DFT results

At the r2SCAN meta-GGA level, hexagonal Zn2Sc (P-62m) shows an enthalpy of formation of -0.40 eV/atom. According to AM05, triclinic PbSi3Ge8 (P1) (remark: doubtful: it includes the strain energy of another functional's geometry) has an enthalpy of formation of 0.09 eV/atom. At the DFT (PBEsol) level, triclinic CdKSbBrF5 (P1) shows an enthalpy of formation of -2.15 eV/atom. At the DFT (PBEsol) level, orthorhombic HfS2 (Pbcn) shows an enthalpy of formation of -1.50 eV/atom. At the MACE-MPA-0 (machine-learned potential) level, Sn5GeS2Se2Te2 (Cm) shows an enthalpy of formation of -0.33 eV/atom. At the DFT-LDA level, orthorhombic AuKNaP (Ama2) shows an enthalpy of formation of -0.46 eV/atom. According to r2SCAN meta-GGA, monoclinic Ca4Cl5F3 (Pm) has an enthalpy of formation of -3.23 eV/atom. According to optB88-vdW, Ba2YAg5S6 (C2/m) (remark: doubtful: it includes the strain energy of another functional's geometry) has an enthalpy of formation of -1.21 eV/atom.